DFT results

DFT-PBEsol predicts that silicon substituted for hafnium in a stack of orthorhombic Hf₀.₅Zr₀.₅O₂ sandwiched between TiN(111) electrodes with 5.6 extra oxygen atoms per square nanometer (at interface 1, 2.0 Å from the electrode's outer plane, bonded to 7 O, 6.3×10¹³ per cm²) (remark: one site in one model; the defect moves or rebonds away from this site) has a Bader charge transfer from defect to electrode, in electrons gained by the electrode of -0.48 and a Bader partial charge of Si of 0.88 e.
DFT-HSE06 predicts that H on O's site in a stack of amorphous Al2O3 between Mo(110) electrodes (0.9 Å from the electrode's outer plane at interface 1, at a site bonded to 1 Al + 3 Mo, 8.9×10¹³ per cm²) (remark: one site in one model; the defect moves or rebonds away from this site) has a Bader charge transfer from defect to electrode, in electrons gained by the electrode of 0.52 and a Bader partial charge of H of -0.51 e.